Within r2SCAN+rVV10, a zirconium atom occupying a calcium lattice site in MgCu2-type CaAl2 (6.25% Zr substitution) is found to have a density of states N(E) averaged over approximately E_F ± 0.4 eV of 0.438 states/eV per atom.